{"compound": "Ba2Cd2Sb3", "space_group": "C2/m, monoclinic", "method": "HSEsol", "E_f [eV atom⁻¹]": -0.84}
{"compound": "Mg2HgF6", "space_group": "P-31m", "method": "HSE06", "E_f [eV atom⁻¹]": -2.94}
{"compound": "NaLiCl2", "space_group": "I4_1/amd, tetragonal", "method": "r2SCAN0", "E_f [eV atom⁻¹]": -2.10}
{"compound": "Ba2CrCl6", "space_group": "P-1", "method": "r2SCAN+rVV10", "E_f [eV atom⁻¹]": -2.44}
{"compound": "NbSeI", "space_group": "R3m, rhombohedral", "method": "r2SCAN+rVV10", "E_f [eV atom⁻¹]": -0.91}
{"compound": "TiO2", "space_group": "I4/mmm", "experimental value": "TiO2 (TiO2 type): formation enthalpy = -945 kJ/mol, or -3.26 eV/atom", "method": "HSE06", "E_f [eV atom⁻¹]": -3.18}
{"compound": "Cu2Mn2SiTe5", "space_group": "C2", "method": "r2SCAN", "E_f [eV atom⁻¹]": -0.28}
{"compound": "Tl2Pb2Te3", "space_group": "I2_13, cubic", "method": "r2SCAN+rVV10", "E_f [eV atom⁻¹]": -0.38}
{"compound": "FeBr2Cl", "space_group": "C2/c, monoclinic", "method": "r2SCAN+U+rVV10", "E_f [eV atom⁻¹]": -0.70}
{"compound": "PbNi2F6", "space_group": "P4_2/mnm, tetragonal", "method": "r2SCAN+U", "E_f [eV atom⁻¹]": -2.35}
{"compound": "Na5AgPdF8", "space_group": "Immm", "method": "r2SCAN", "E_f [eV atom⁻¹]": -2.38}
{"compound": "Er2AlSi2", "space_group": "Immm", "method": "r2SCAN", "E_f [eV atom⁻¹]": -0.77}